Computed values

formula	case	method	remark	result
gallium(III) arsenide	(V(Ga)–Si(Ga)) defect complex, Q = 0, S = 1, ~C1	r2SCAN on HSE06 geometries	the ground state is unsure	integrated spin density summed over all As sites 1.74 electrons; integrated spin density summed over all Ga sites 0.25 electrons; integrated spin density summed over all Si sites 0.01 electrons
reaction Rh(EtCp)(cod)* + H* → Rh(cod)* + EtCpH* on Rh(100)	EtCpH: 1-ethylcyclopentadiene, cod: 1,5-cyclooctadiene	harmonic transition-state theory on optB88-vdW//rev-vdW-DF2	the same calculation in rev-vdW-DF2 missed its lab check on barriers; the program warned about an electronic state; only an estimate, as no saddle converged	log₁₀(k_−1/s⁻¹), reverse step, per site with θ = 1 for each reacting adsorbate, T = 300 °C -9.9
amorphous In-Ga-Zn oxide (In:Ga:Zn = 3:1:1)	O atom (bonded to 1 In, 1 Ga and 2 Zn at 1.87 to 2.27 Å), defect-free, quenched sample 5	r²SCAN	such values missed their lab check; a learned potential made the glass	C_Q (e²qQ/h) of ¹⁷O 2.51 MHz; electric field gradient asymmetry parameter 0.33
Pca2_1 ZrO₂ (100) slab in vacuum (6 cation layers)	beryllium substituted for zirconium in the outermost cation layer, 1 Be and 1 oxygen vacancy per 51 Å² (1×2) cell, bare surfaces, polar axis along c	r2SCAN+rVV10	not checked against measurements	mean doping-induced bond-vector change in cation layer 1 from the dopant-side face 0.60 Å; mean doping-induced bond-vector change in cation layer 2 from the dopant-side face 0.16 Å; mean doping-induced bond-vector change in cation layer 3 from the dopant-side face 0.04 Å; mean doping-induced bond-vector change in cation layer 4 from the dopant-side face 0.01 Å; mean doping-induced bond-vector change in cation layer 5 from the dopant-side face 0.01 Å; mean doping-induced bond-vector change in cation layer 6 from the dopant-side face 0.00 Å
amorphous In₂O₃	In atom (bonded to 5 O; 3.20 Å from the defect) (the higher in coupling of 2 such) at interstitial H (charge -1; as H on metal; nearest metals In at 1.8 Å, In at 2.0 Å, In at 3.1 Å, In at 3.2 Å and In at 3.2 Å)	HSE06 on r2SCAN geometries	such values missed their lab check, which had only other elements; a learned potential made the glass; usually not the lowest form at this charge	¹¹⁵In quadrupolar coupling constant C_Q 127 MHz
Fe(110) with a single Fe adatom	-	RPBE	the same calculation in r2SCAN+rVV10 missed its lab check on barriers	ΔE_hop, easy direction 0.235 eV
4H-SiC slab with SiO₂-covered polar surfaces	Si atom (bonded to 3 O at 1.60 to 1.61 Å and 1 F at 1.60 Å; bonded to the added F; 2.6 Å into the amorphous SiO2 from the interface at the Si face (0001) of 4H-SiC) at an O vacancy with added F (charge 0; spin moment 1 μB; 1.0 Å into the amorphous SiO2 from the interface at the Si face (0001) of 4H-SiC) in a stack	r2SCAN ΔSCF on HSE06 geometries	atoms' shifts narrowly missed their lab check; one small model of the interface; the mean of any spin-split line; the frozen core made Si's shifts 12% too large in test molecules; includes this model's interface dipole	shift in the silicon 2p core-electron binding energy from its mean inside the pristine 4H-SiC 3.14 eV
Nb_6 cluster on uncovered β-Mo₂N(001)	unreacted on the surface	GGA-PBEsol	the same calculation in r2SCAN+rVV10 missed its lab check; rests on an intact structure that is metastable against reacting with the surface	energy difference between heaped or upright and flat-lying structures (former minus latter) 0.41 eV